alpha-Al2O3, Ga-on-Al substitution paired with a N-on-O substitution, charge 0, spin 1/2, about C1 symmetry, nucleus: Al with 5 O at 1.84 to 2.02 Å and 1 N at 2.01 Å, 2.01 Å from the atom with the most spin / r2SCAN on HSE06 geometries / aluminum-27 nuclear quadrupole coupling eQV_zz/h: -3.56 MHz / N↑ − N↓ in the atom's Voronoi cell: 0.011 electrons
wurtzite AlN in P63mc, Sc-on-Al substitution paired with a N vacancy, charge -2, spin 1/2, about C1 symmetry, nucleus: Al with 3 N at 1.95 to 1.97 Å, 2.81 Å from the atom with the most spin / DD-PBE0 on HSE06 geometries / aluminum-27 nuclear quadrupole coupling eQV_zz/h: -8.33 MHz / N↑ − N↓ in the atom's Voronoi cell: 0.125 electrons